KBiF4 (I41/amd) by PBEsol => bulk modulus 64 GPa
Zn2GeSeS3 (Cm) by PBEsol => bulk modulus 43 GPa
CoPtNi (Imm2) by EAM (force field) => bulk modulus 205 GPa
V6CuAg3 (Amm2) by PBEsol => bulk modulus 164 GPa
TiZrV2Si2 (I4mm) by MACE-MPA-0 (machine-learned potential) => bulk modulus 138 GPa
HfPdSi (Pnma) by PBEsol => bulk modulus 186 GPa
NiSbAs (P21/c) by PET-OMAD-S (machine-learned potential) => bulk modulus 106 GPa
Nb3Mn2Pd (P4/mmm) by PBEsol => bulk modulus 219 GPa
TaS2H (R3m) by rVV10 => bulk modulus 60 GPa
Mg5Y3 (I4/mmm) by PBEsol => bulk modulus 43 GPa
La6AsP3 (Cm) by MACE-MPA-0 (machine-learned potential) => bulk modulus 38 GPa
GaAl5PAs5 (P3m1) by PET-OMAD-S (machine-learned potential) => bulk modulus 70 GPa
Ga3Al3As2Sb4 (P3m1) by PET-MAD-S 1.6 (machine-learned potential) => bulk modulus 54 GPa
SrAg2GaSn (Imm2) by PET-OMAD-S (machine-learned potential) => bulk modulus 57 GPa
Nb3Mo2Rh (P4/mmm) by PBEsol => bulk modulus 233 GPa
ZnTiN2 (I-42d) by PET-OMat-S (machine-learned potential) => bulk modulus 152 GPa
MgYCuZn (F-43m) by HISS => bulk modulus 65 GPa
K3NaCl4 (Cmmm) by PBEsol => bulk modulus 20 GPa
AgTaSe3 (Cmcm) by PBEsol => bulk modulus 83 GPa
CaRuRhP2 (I-4m2) by SevenNet-l3i5 (machine-learned potential) => bulk modulus 107 GPa
TaSiBi (P4/nmm) by PBEsol => bulk modulus 128 GPa
RbPSe3 (Immm) by r²SCAN => bulk modulus 11 GPa
TiWC (P31m) by PBEsol => bulk modulus 275 GPa
VWSe3Te (P3m1) by rVV10 => bulk modulus 45 GPa
Mg2CoAg (P4/mmm) by PET-OMAD-S (machine-learned potential) => bulk modulus 81 GPa
HfRhPtIn (I-4m2) by PBEsol => bulk modulus 193 GPa
VTa4NbC6 (P3m1) by PET-MAD-S 1.6 (machine-learned potential) => bulk modulus 243 GPa
WTa2V3C3 (P3m1) by PET-OMat-S (machine-learned potential) => bulk modulus 239 GPa
In3PAs2 (Imm2) by GFN1-xTB (tight binding) => bulk modulus 58 GPa
CaMg2Sb2O8 (P-3) by HSE06 => bulk modulus 73 GPa
La3GeTe2 (P-3m1) by PBEsol => bulk modulus 59 GPa
K2ZrF6 (P-31m) by HSE06 => bulk modulus 30 GPa